Relaxed structures from a DFT study of these cases:
- C on O's site with added H near the interface of amorphous Al2O3 on amorphous InGaZn4O7
- C on O's site near the interface of amorphous Al2O3 on amorphous InGaZn4O7

They can include metastable forms and reference structures, such as a clean host or a free molecule. Learned potentials proposed many of the starting structures, and made any amorphous part.

A periodic cell (Al52CGa11In11O154Zn44, charge +6), relaxed in r2SCAN:
273
Lattice="11 0 0 0 11 0 0 0 25.5228" pbc="T T T"
O 2.204 0.327 0.066
Zn 0.589 1.388 0.092
O 5.459 3.79 0.114
Zn 3.527 4.302 0.077
O 8.609 7.771 0.242
O 0.359 9.559 0.247
Al 10.607 4.549 0.322
Ga 6.715 0.538 0.397
Zn 5.211 8.791 0.46
In 7.578 5.884 0.643
Zn 10.604 7.785 0.59
O 7.097 9.776 0.647
O 3.313 8.781 0.76
Zn 8.704 2.292 1.349
O 3.123 5.747 1.278
O 6.076 7.304 1.538
O 3.968 1.837 1.681
O 10.446 1.41 1.759
Zn 10.877 10.451 1.92
O 6.883 1.409 2.029
O 7.779 3.966 1.97
O 10.839 4.36 2.119
In 5.732 3.221 2.157
Zn 1.377 5.719 2.209
In 7.811 8.465 2.186
Zn 4.532 6.501 2.381
O 0.794 7.552 2.379
Zn 2.363 8.738 2.48
O 8.664 6.585 2.65
Ga 2.938 0.88 2.876
O 9.628 9.287 3.032
O 1.617 10.551 2.986
Zn 0.292 2.548 3.147
O 4.981 4.854 3.346
Zn 6.03 0.572 3.481
In 9.045 4.718 3.482
O 3.877 7.901 3.627
O 2.165 2.314 3.823
Zn 10.483 7.585 3.803
O 7.084 9.916 3.812
O 4.238 10.85 3.792
O 5.315 2.289 4.336
O 2.003 5.472 4.277
Zn 5.134 9.119 4.393
Ga 8.84 10.249 4.396
In 3.413 3.866 4.566
O 10.175 0.421 4.742
O 10.279 3.322 4.71
Zn 5.959 5.63 4.863
Zn 2.55 7.294 4.897
Zn 0.952 10.41 4.899
O 9.883 6.126 5.12
O 7.632 4.417 5.158
O 0.856 8.408 5.152
Zn 4.097 0.837 5.476
In 0.496 4.833 5.622
Zn 9.594 1.846 5.915
O 6.939 6.871 5.975
In 6.328 2.992 6.084
O 4.738 4.538 6.053
O 2.339 0.127 6.213
Ga 8.413 5.797 6.241
O 8.59 9.508 6.158
O 5.379 9.625 6.219
O 1.951 3.605 6.557
O 3.068 7.904 6.757
O 7.81 1.579 6.876
O 5.128 1.406 6.994
Zn 1.674 1.726 7.05
C 9.469 9.08 6.975
Zn 3.617 9.763 7.127
Zn 6.632 10.921 7.091
In 1.002 8.023 7.245
O 10.598 9.712 7.178
Zn 6.214 8.117 7.256
O 0.811 5.954 7.428
O 10.733 1.803 7.542
O 9.264 7.994 7.62
Zn 4.769 4.878 7.939
O 8.917 5.039 7.909
O 6.43 3.934 8.183
Ga 1.904 4.18 8.373
O 5.409 6.775 8.532
Zn 3.452 7.082 8.503
O 6.858 9.539 8.522
Zn 10.929 0.235 8.629
Zn 9.89 3.147 8.636
Zn 4.161 1.379 8.669
Zn 7.096 2.212 8.721
Zn 10.393 5.929 8.816
O 2.514 2.382 8.866
O 3.958 10.432 8.894
Zn 7.249 5.472 9.032
O 3.249 5.197 9.109
O 1.936 8.073 9.28
O 0.332 4.188 9.402
In 8.44 8.734 9.7
O 9.554 10.463 9.714
O 5.762 1.43 9.919
O 8.645 2.326 10.034
O 1.185 0.143 10.09
Zn 5.676 10.263 10.069
O 10.264 7.28 10.157
O 7.533 6.93 10.308
Zn 5.574 7.262 10.453
In 2.81 9.746 10.55
Ga 0.995 7.405 10.793
Ga 8.564 0.572 10.865
In 2.142 1.867 10.951
O 4.66 8.826 11.125
O 7.316 10.265 11.212
O 6.57 4.017 11.265
Zn 3.449 5.163 11.256
Ga 5.4 2.529 11.369
Ga 8.322 3.591 11.445
Zn 0.405 4.491 11.402
Zn 10.898 10.254 11.412
O 3.726 3.262 11.485
O 1.668 5.922 11.645
O 3.473 0.399 11.702
O 9.513 4.939 11.67
Zn 8.911 6.883 11.814
O 1.21 8.906 11.828
O 4.926 6.203 11.976
O 0.673 2.746 12.13
O 9.768 0.546 12.217
O 9.38 8.675 12.487
Zn 6.385 5.344 12.862
O 5.653 1.596 13.025
O 8.357 2.556 12.962
Zn 4.691 7.942 12.985
Zn 7.774 9.637 13.066
Ga 10.184 2.082 13.227
Al 4.111 0.567 13.326
O 7.994 6.262 13.586
Zn 0.02 8.578 13.55
O 2.964 7.601 13.846
Zn 9.666 5.358 13.859
O 6.354 8.381 14.045
Zn 4.252 3.348 14.07
O 3.208 1.727 14.176
Ga 6.982 2.346 14.2
Zn 1.581 2.709 14.167
O 2.644 4.499 14.175
Al 2.035 6.168 14.239
O 0.222 6.688 14.172
O 4.214 10.021 14.243
O 6.125 4.06 14.322
O 0.245 1.271 14.405
O 10.42 3.727 14.357
O 7.169 10.721 14.57
O 1.172 9.647 14.702
Al 2.814 9.009 14.908
Al 7.536 7.36 14.986
Al 5.747 9.816 15.247
Al 0.323 10.987 15.523
O 7.745 1.906 15.802
O 9.077 7.816 15.793
O 9.658 10.435 15.913
Al 8.079 0.198 16.003
O 4.256 5.702 16.005
O 1.734 6.045 16.036
Al 0.076 6.778 16.045
O 4.527 3.255 16.148
Al 10.702 3.769 16.1
Al 5.835 4.797 16.08
O 1.446 3.257 16.23
Al 2.909 4.423 16.193
O 6.736 6.399 16.183
O 5.293 0.175 16.53
O 10.032 5.419 16.505
O 3.149 8.526 16.54
O 6.384 8.917 16.662
O 0.897 0.5 17.018
O 7.338 4.176 16.97
O 0.306 8.249 17.043
Al 9.696 8.998 16.96
Al 4.794 1.795 17.125
O 9.804 2.864 17.234
Al 1.562 1.976 17.521
Al 8.513 5.366 17.529
Al 3.486 6.465 17.472
Al 7.908 2.557 17.56
O 7.69 0.025 17.738
Al 6.377 7.468 17.793
Al 1.911 8.702 17.799
O 3.239 1.557 17.945
O 3.013 4.727 17.956
Al 6.038 10.247 17.972
O 6.116 2.363 18.217
O 5.012 6.516 18.445
O 7.761 6.62 18.531
O 2.412 7.254 18.622
O 9.438 9.442 18.659
O 2.177 10.066 18.842
O 1.043 2.933 18.911
O 8.752 1.909 19.109
Al 10.161 3.079 19.104
O 9.132 4.578 19.068
O 5.897 8.812 19.064
O 5.051 0.147 19.302
Al 8.901 0.147 19.251
Al 3.29 0.365 19.262
Al 2.437 4.161 19.499
Al 5.696 3.124 19.738
Al 9.954 8.477 20.029
O 3.896 3.136 20.138
O 6.418 4.718 20.077
O 1.1 5.322 20.061
Al 8.137 5.608 20.134
Al 5.153 5.955 20.126
O 0.678 8.41 20.153
O 10.666 0.255 20.29
Al 1.981 6.985 20.333
Al 1.166 10.142 20.402
O 9.281 6.977 20.471
Al 4.971 8.677 20.589
O 7.714 10.807 20.564
O 3.522 5.642 20.676
O 2.435 0.414 20.823
Al 6.063 0.357 20.816
O 10.491 3.075 20.948
O 3.237 8.392 20.992
O 5.87 2.073 21.163
O 5.744 7.193 21.282
Al 0.5 4.432 21.427
O 9.474 9.19 21.612
Al 10.713 1.469 21.651
O 5.263 10.027 21.671
Al 4.243 2.65 21.872
O 8.299 5.527 22.026
O 2.104 3.813 22.064
O 1.763 6.687 22.178
Al 8.949 7.233 22.191
Al 8.374 10.512 22.233
O 0.996 9.96 22.399
O 9.203 1.149 22.492
Al 3.204 5.38 22.5
Al 2.351 0.316 22.606
Al 2.784 8.217 22.731
O 3.935 1.192 22.844
O 4.65 4.142 22.82
O 1.032 1.579 22.946
O 10.742 4.841 22.989
O 6.854 0.3 23.067
O 7.62 7.936 23.061
Al 10.542 9.225 23.124
Al 5.911 7.303 23.158
Al 8.925 4.564 23.323
O 4.071 6.971 23.341
O 10.36 7.465 23.29
O 7.493 3.405 23.384
Al 5.071 10.568 23.404
Al 7.88 1.701 23.507
O 3.241 9.883 23.554
Al 1.573 3.269 23.737
Al 0.752 6.373 23.739
O 9.077 9.939 23.904
Al 5.997 4.25 23.983
O 2.268 5.158 24.117
O 5.791 8.923 24.151
O 6.405 5.93 24.29
O 1.755 7.988 24.262
Al 7.792 8.898 24.588
O 2.905 2.732 24.781
O 0.305 3.167 25.035
O 5.071 0.401 25.104
O 9.012 4.752 25.102
O 8.097 1.499 25.224
Zn 3.097 6.878 25.202
Al 2.101 9.567 25.156
Al 3.644 1.36 25.505
O 0.331 6.096 25.52

A periodic cell (Al52CGa11In11O154Zn44, charge +6), relaxed in HSE06:
273
Lattice="11 0 0 0 11 0 0 0 25.5228" pbc="T T T"
Zn 0.579 1.391 0.045
O 5.457 3.792 0.105
Zn 3.527 4.284 0.071
O 8.613 7.779 0.23
O 0.356 9.56 0.223
Al 10.594 4.555 0.303
Ga 6.706 0.519 0.357
Zn 5.196 8.803 0.428
In 7.568 5.895 0.631
Zn 10.602 7.791 0.557
O 7.099 9.767 0.62
O 3.294 8.781 0.725
Zn 8.704 2.248 1.322
O 3.107 5.737 1.258
O 6.041 7.333 1.49
O 3.959 1.827 1.641
O 10.464 1.4 1.737
Zn 10.899 10.446 1.904
O 6.862 1.382 1.982
O 7.798 3.893 1.964
In 5.754 3.202 2.128
O 10.829 4.371 2.102
Zn 1.367 5.721 2.19
In 7.801 8.453 2.163
Zn 4.53 6.496 2.34
O 0.81 7.557 2.361
Zn 2.386 8.746 2.46
O 8.472 6.508 2.571
Ga 2.961 0.892 2.866
O 9.633 9.253 3.021
O 1.64 10.563 2.967
Zn 0.281 2.555 3.14
O 4.956 4.824 3.288
In 9.028 4.719 3.444
Zn 6.055 0.575 3.469
O 3.9 7.898 3.614
O 2.182 2.333 3.797
Zn 10.591 7.652 3.841
O 7.114 9.921 3.782
O 4.256 10.867 3.775
O 5.371 2.284 4.337
O 1.997 5.475 4.292
Zn 5.155 9.132 4.377
Ga 8.864 10.259 4.357
In 3.412 3.88 4.523
O 10.187 0.44 4.714
O 10.27 3.341 4.713
Zn 5.937 5.641 4.792
Zn 2.603 7.285 4.898
Zn 0.991 10.451 4.886
O 9.884 6.174 5.017
O 7.61 4.49 5.116
O 0.927 8.442 5.149
Zn 4.159 0.841 5.473
In 0.468 4.848 5.607
O 6.877 6.993 5.821
Zn 9.614 1.842 5.943
O 4.729 4.548 6.002
In 6.356 3.034 6.075
Ga 8.368 5.947 6.117
O 8.623 9.598 6.146
O 2.378 0.151 6.2
O 5.364 9.696 6.198
O 1.903 3.614 6.573
O 3.094 7.911 6.757
O 7.819 1.625 6.881
O 5.142 1.457 7.008
C 9.47 9.127 6.962
Zn 1.705 1.731 7.056
Zn 3.615 9.788 7.133
Zn 6.631 10.969 7.1
In 1.029 8.004 7.217
Zn 6.194 8.161 7.21
O 10.636 9.688 7.151
O 0.769 5.969 7.396
O 10.778 1.663 7.569
O 9.205 8.076 7.61
O 8.782 5.321 7.788
Zn 4.758 4.881 7.891
O 6.414 3.958 8.166
Ga 1.898 4.183 8.37
O 5.429 6.796 8.513
Zn 3.459 7.095 8.502
O 6.84 9.567 8.513
Zn 10.998 0.065 8.639
Zn 4.179 1.397 8.682
Zn 7.108 2.276 8.731
Zn 10.315 5.891 8.754
O 2.509 2.392 8.897
Zn 10.147 2.781 8.945
Zn 7.219 5.59 8.914
O 3.939 10.453 8.909
O 3.251 5.208 9.06
O 1.93 8.11 9.239
O 0.306 4.194 9.376
In 8.414 8.735 9.667
O 9.552 10.438 9.738
O 5.786 1.448 9.934
O 1.188 0.142 10.148
O 8.644 2.296 10.096
O 10.25 7.265 10.111
Zn 5.667 10.271 10.078
O 7.525 6.97 10.327
Zn 5.581 7.264 10.466
In 2.807 9.75 10.565
Ga 0.977 7.406 10.722
Ga 8.556 0.532 10.897
In 2.17 1.862 10.989
O 4.64 8.82 11.118
Zn 3.46 5.171 11.247
O 7.313 10.236 11.228
O 6.576 3.996 11.324
Ga 5.407 2.525 11.392
Zn 0.401 4.508 11.411
O 3.736 3.268 11.488
Ga 8.323 3.599 11.491
O 1.673 5.916 11.509
Zn 10.88 10.218 11.455
O 3.506 0.398 11.703
O 9.515 4.942 11.699
Zn 8.916 6.889 11.805
O 1.218 8.87 11.806
O 4.933 6.205 11.99
O 0.645 2.737 12.091
O 9.758 0.537 12.241
O 9.424 8.659 12.52
Zn 6.394 5.35 12.89
O 8.377 2.573 13.01
Zn 4.685 7.949 12.99
O 5.663 1.603 13.053
Zn 7.798 9.609 13.088
Ga 10.194 2.076 13.235
Al 4.125 0.579 13.332
O 8.011 6.263 13.616
Zn 0.081 8.523 13.566
Zn 9.695 5.38 13.911
O 2.986 7.613 13.907
O 3.189 1.748 14.125
Zn 4.245 3.354 14.093
O 6.356 8.375 14.055
Ga 6.989 2.356 14.227
Zn 1.564 2.727 14.211
O 2.639 4.506 14.244
O 0.293 6.669 14.263
O 4.226 10.041 14.252
O 0.24 1.28 14.427
O 10.461 3.735 14.379
O 6.113 4.057 14.351
Al 2.116 6.185 14.407
O 7.181 10.704 14.587
O 1.18 9.671 14.694
Al 2.819 9.054 14.928
Al 7.527 7.358 15.013
Al 5.756 9.811 15.257
Al 0.319 10.988 15.535
O 7.736 1.894 15.826
O 9.057 7.808 15.833
O 9.658 10.434 15.927
Al 8.073 0.187 16.022
O 4.241 5.663 16.042
Al 10.712 3.763 16.125
Al 5.837 4.789 16.1
Al 0.108 6.768 16.118
O 4.521 3.218 16.174
O 1.776 6.06 16.171
O 6.702 6.395 16.188
O 1.45 3.245 16.276
Al 2.944 4.349 16.262
O 5.302 0.167 16.546
O 10.046 5.414 16.535
O 3.142 8.596 16.555
O 6.377 8.904 16.669
O 0.898 0.497 17.026
O 7.345 4.174 16.972
Al 9.692 8.998 16.971
O 0.306 8.261 17.063
Al 4.801 1.768 17.166
O 9.8 2.873 17.252
Al 3.448 6.405 17.513
Al 1.556 1.959 17.566
Al 7.909 2.557 17.573
Al 8.52 5.351 17.552
O 7.689 0.002 17.751
Al 6.355 7.451 17.796
Al 1.919 8.715 17.811
O 3.237 1.54 17.971
O 3.032 4.677 18.015
Al 6.04 10.229 17.98
O 6.121 2.368 18.236
O 4.992 6.506 18.457
O 7.739 6.598 18.534
O 2.404 7.259 18.633
O 9.443 9.439 18.667
O 1.035 2.917 18.947
O 2.168 10.066 18.869
O 8.752 1.895 19.106
Al 10.153 3.07 19.121
O 9.119 4.567 19.087
O 5.883 8.796 19.064
O 5.056 0.144 19.303
Al 8.901 0.136 19.256
Al 3.292 0.352 19.288
Al 2.442 4.146 19.567
Al 5.694 3.114 19.758
Al 9.953 8.475 20.034
O 6.405 4.709 20.087
O 1.087 5.322 20.063
Al 8.12 5.606 20.139
Al 5.142 5.942 20.132
O 3.9 3.106 20.17
O 0.673 8.411 20.173
O 10.659 0.255 20.293
Al 1.967 6.983 20.338
Al 1.154 10.145 20.42
O 9.265 6.98 20.463
Al 4.964 8.66 20.586
O 7.713 10.795 20.562
O 3.513 5.613 20.677
Al 6.068 0.344 20.823
O 2.43 0.407 20.839
O 10.471 3.073 20.959
O 3.236 8.368 20.99
O 5.88 2.059 21.175
O 5.733 7.18 21.282
Al 0.474 4.437 21.424
O 9.464 9.183 21.61
Al 10.71 1.465 21.654
O 5.25 10.016 21.655
Al 4.262 2.626 21.891
O 2.079 3.82 22.045
O 8.292 5.53 22.018
O 1.761 6.676 22.172
Al 8.942 7.235 22.183
Al 8.372 10.508 22.229
O 0.966 9.989 22.407
O 9.196 1.142 22.483
Al 3.191 5.366 22.498
Al 2.335 0.314 22.618
Al 2.797 8.19 22.726
O 4.64 4.125 22.827
O 3.929 1.177 22.856
O 1.024 1.59 22.942
O 6.843 0.294 23.038
O 10.723 4.852 22.98
O 7.615 7.925 23.058
Al 10.531 9.222 23.119
Al 5.907 7.293 23.153
Al 8.91 4.573 23.32
O 4.067 6.949 23.34
O 10.354 7.465 23.276
O 7.488 3.406 23.374
Al 5.058 10.548 23.386
Al 7.866 1.699 23.478
O 3.234 9.861 23.526
Al 1.565 3.281 23.725
Al 0.739 6.366 23.72
O 9.067 9.935 23.891
Al 5.995 4.247 23.98
O 2.253 5.148 24.104
O 5.782 8.917 24.123
O 1.74 7.983 24.235
O 6.407 5.923 24.282
Al 7.789 8.891 24.578
O 2.889 2.729 24.767
O 0.293 3.18 25.016
O 5.059 0.376 25.083
O 8.998 4.762 25.093
Al 2.088 9.562 25.123
O 8.082 1.485 25.188
Zn 3.057 6.871 25.194
O 2.19 0.323 25.514
Al 3.633 1.347 25.463
O 0.325 6.097 25.502

A periodic cell (Al52CGa11In11O154Zn44, charge +4), relaxed in HSE06:
273
Lattice="11 0 0 0 11 0 0 0 25.5228" pbc="T T T"
O 2.206 0.243 0.039
O 0.347 6.077 0.001
Zn 0.535 1.22 0.069
O 5.494 3.746 0.142
Zn 3.558 4.197 0.116
Al 10.627 4.51 0.285
O 8.632 7.782 0.253
Ga 6.665 0.471 0.481
Zn 10.617 7.871 0.478
Zn 5.205 8.772 0.454
In 7.581 5.866 0.636
O 3.294 8.758 0.7
O 7.056 9.714 0.661
O 3.126 5.696 1.241
Zn 8.683 2.208 1.361
O 6.042 7.253 1.436
O 3.986 1.836 1.656
O 10.477 1.456 1.776
O 7.799 3.836 1.992
O 6.88 1.299 2.116
O 10.873 4.4 2.084
Zn 1.342 5.825 2.052
In 5.768 3.127 2.207
O 0.77 7.67 2.248
In 7.816 8.408 2.219
Zn 4.534 6.478 2.334
Zn 2.398 8.793 2.44
O 8.475 6.448 2.538
Zn 10.729 10.803 2.722
Ga 3.094 0.894 2.962
O 1.742 10.586 3.022
Zn 0.415 2.702 3.079
O 9.578 9.27 3.192
O 4.975 4.82 3.275
In 9.045 4.698 3.437
O 3.869 7.895 3.569
Zn 6.44 0.505 3.798
O 2.237 2.357 3.795
Zn 10.64 7.711 3.824
O 7.059 9.508 3.831
O 4.453 10.935 3.805
O 2.027 5.475 4.273
Zn 5.19 9.093 4.308
O 5.35 2.392 4.472
In 3.477 3.881 4.556
O 10.398 0.269 4.695
O 10.293 3.337 4.651
Zn 5.932 5.667 4.758
Ga 8.811 10.069 4.775
Zn 2.66 7.251 4.91
O 9.913 6.214 4.98
Zn 1.169 10.42 5.007
O 7.628 4.582 5.092
O 1.015 8.42 5.131
O 7.751 0.537 5.368
Zn 4.359 0.875 5.525
In 0.483 4.851 5.553
Zn 9.552 1.723 5.779
O 6.814 7.05 5.768
O 4.76 4.62 6.032
Ga 8.36 6.088 6.045
O 2.555 0.208 6.212
In 6.493 3.138 6.167
O 5.287 9.658 6.184
O 1.922 3.635 6.555
C 9.503 9.186 6.589
O 3.08 7.888 6.782
Zn 6.699 10.898 6.919
Zn 1.701 1.742 6.97
O 5.414 1.464 7.111
O 10.612 9.652 7.104
In 1.011 7.992 7.201
Zn 6.092 8.153 7.188
O 8.951 8.247 7.208
Zn 3.616 9.768 7.162
O 8.234 2.41 7.269
O 10.837 1.587 7.429
O 0.725 5.967 7.364
O 8.675 5.536 7.757
Zn 4.645 4.898 7.902
O 6.274 4.043 8.32
Zn 9.748 2.887 8.418
Ga 1.809 4.132 8.364
O 6.863 9.611 8.438
O 5.357 6.856 8.543
Zn 3.402 7.089 8.533
Zn 10.978 0.157 8.645
Zn 4.199 1.397 8.651
Zn 10.276 5.85 8.701
Zn 6.999 2.342 8.837
O 2.525 2.389 8.893
Zn 7.13 5.66 8.901
O 3.949 10.46 8.933
O 3.138 5.202 9.07
O 0.119 4.073 9.217
O 1.906 8.145 9.233
In 8.476 8.717 9.447
O 9.565 10.428 9.73
O 5.71 1.458 10.003
O 10.211 7.325 9.96
O 8.61 2.287 10.149
Zn 5.692 10.285 10.052
O 1.174 0.129 10.163
O 7.506 7.055 10.295
Zn 5.566 7.311 10.485
In 2.797 9.761 10.581
Ga 0.918 7.411 10.665
Ga 8.551 0.539 10.87
In 2.142 1.858 10.966
Zn 0.295 4.431 11.233
Zn 3.396 5.18 11.241
O 4.627 8.853 11.153
O 7.294 10.269 11.222
Ga 5.359 2.542 11.442
O 6.549 3.986 11.402
O 1.559 5.864 11.381
Zn 10.847 10.195 11.44
O 3.686 3.281 11.546
Ga 8.307 3.581 11.483
O 9.467 4.976 11.672
O 3.442 0.404 11.761
Zn 8.844 6.932 11.777
O 1.187 8.835 11.794
O 4.895 6.21 11.982
O 0.629 2.744 12.092
O 9.725 0.505 12.258
O 9.429 8.638 12.536
Zn 6.367 5.357 12.9
Zn 4.678 7.956 12.998
O 5.623 1.622 13.111
O 8.387 2.609 13.05
Zn 7.8 9.632 13.051
Ga 10.184 2.053 13.221
Al 4.086 0.584 13.374
O 8.005 6.259 13.616
Zn 0.096 8.503 13.558
Zn 9.714 5.369 13.833
O 2.98 7.604 13.925
Zn 4.238 3.337 14.11
O 6.356 8.368 14.061
O 3.158 1.739 14.199
Ga 6.99 2.374 14.243
Zn 1.539 2.752 14.183
O 2.642 4.505 14.263
O 0.302 6.659 14.279
O 4.223 10.036 14.276
O 0.221 1.284 14.439
O 10.483 3.748 14.387
O 6.107 4.068 14.377
Al 2.121 6.179 14.453
O 7.192 10.69 14.591
O 1.183 9.671 14.687
Al 2.816 9.05 14.946
Al 7.537 7.35 15.016
Al 5.769 9.798 15.262
Al 0.319 10.981 15.533
O 7.735 1.882 15.839
O 9.068 7.789 15.853
O 9.662 10.419 15.94
Al 8.076 0.174 16.028
Al 10.718 3.761 16.134
Al 5.842 4.785 16.116
O 4.234 5.647 16.058
Al 0.092 6.761 16.126
O 4.531 3.207 16.192
O 1.768 6.045 16.202
O 6.689 6.396 16.188
O 1.452 3.229 16.29
Al 2.945 4.322 16.277
O 5.32 0.153 16.56
O 10.06 5.403 16.575
O 3.135 8.594 16.569
O 6.399 8.897 16.676
O 0.904 0.477 17.027
O 7.357 4.172 16.99
Al 9.698 8.987 16.993
O 0.314 8.253 17.069
Al 4.813 1.753 17.174
O 9.803 2.872 17.264
Al 3.456 6.367 17.538
Al 1.569 1.934 17.57
Al 7.92 2.544 17.581
Al 8.548 5.324 17.592
Al 6.371 7.432 17.798
Al 1.92 8.691 17.836
O 7.708 10.988 17.761
O 3.251 1.508 17.973
O 3.042 4.641 18.031
Al 6.059 10.22 18
O 6.137 2.351 18.237
O 5.009 6.476 18.463
O 7.753 6.58 18.546
O 2.411 7.225 18.641
O 9.457 9.423 18.69
O 2.188 10.042 18.887
O 1.047 2.883 18.957
O 8.764 1.881 19.115
Al 10.17 3.05 19.144
O 9.141 4.553 19.125
O 5.899 8.771 19.059
O 5.086 0.125 19.335
Al 8.92 0.121 19.273
Al 3.318 0.327 19.3
Al 2.466 4.107 19.592
Al 5.719 3.082 19.769
O 6.433 4.678 20.096
O 1.1 5.276 20.076
Al 5.166 5.903 20.137
Al 9.971 8.491 20.088
O 3.922 3.056 20.17
Al 8.15 5.61 20.178
O 0.696 8.383 20.157
O 10.659 0.231 20.297
Al 1.966 6.945 20.341
O 9.283 6.988 20.482
Al 1.165 10.118 20.453
Al 4.995 8.619 20.584
O 7.744 10.758 20.575
O 3.542 5.548 20.676
O 2.438 0.402 20.832
Al 6.107 0.313 20.895
O 10.493 3.035 20.979
O 3.27 8.303 20.979
O 5.91 2.04 21.179
O 5.778 7.142 21.267
Al 0.5 4.396 21.454
Al 10.722 1.424 21.679
O 9.511 9.152 21.683
O 5.266 9.957 21.663
Al 4.286 2.575 21.895
O 2.104 3.759 22.049
O 8.349 5.525 22.035
O 1.791 6.609 22.162
Al 9.021 7.268 22.224
Al 8.409 10.464 22.248
O 0.982 9.975 22.38
O 9.215 1.113 22.525
Al 3.217 5.291 22.505
Al 2.347 0.273 22.605
Al 2.854 8.106 22.711
O 3.956 1.112 22.83
O 4.668 4.062 22.839
O 6.822 0.293 22.98
O 1.043 1.55 22.954
O 10.753 4.805 23.014
Al 5.955 7.232 23.148
O 7.643 7.865 23.093
Al 8.924 4.548 23.335
O 4.128 6.863 23.305
O 10.415 7.462 23.332
O 7.516 3.362 23.389
Al 10.613 9.273 23.402
Al 5.073 10.513 23.395
Al 7.868 1.646 23.522
O 3.253 9.808 23.5
Al 0.791 6.337 23.746
Al 1.589 3.217 23.756
O 8.968 9.938 23.915
Al 6.014 4.183 24.011
O 2.277 5.072 24.109
O 5.79 8.872 24.123
O 1.875 7.85 24.23
O 6.438 5.859 24.273
Al 7.753 8.862 24.608
O 2.939 2.659 24.757
Al 2.124 9.509 25.026
O 5.062 0.339 25.1
O 0.328 3.087 25.062
O 9.021 4.723 25.106
O 0.3 9.554 25.115
O 8.01 1.44 25.243
Zn 3.188 6.801 25.179
Al 3.628 1.284 25.518
